Crystal; Method; Remark; Activation energy for migration of the Cu–vacancy pair on Ru sites [eV]
diffusion of copper in bulk ruthenium; RPBE+D4; the same calculation in r2SCAN missed its lab check; 2.09